Simulation summary

InS (space group No. 139) by r²SCAN+SOC (remark: The undoped crystal's own electrons and holes change the coefficient by 10 μV/K or more up to 10¹⁹ per cm³ at 600 K and up to 10²⁰ at 900 K, and the second set's often at heavier doping and lower temperature too. Those values, of which some even have their sign reversed, hang on the gap, and on giving electrons and holes the same relaxation time. r2SCAN usually makes a gap too narrow. HSE06 gives these bands a gap of 0.63 eV) => thermopower of the undoped material at 300 K assuming DOS-proportional scattering 90 μV K⁻¹, thermopower of the undoped material at 600 K assuming DOS-proportional scattering 1 μV K⁻¹, thermopower of the undoped material at 900 K assuming DOS-proportional scattering -41 μV K⁻¹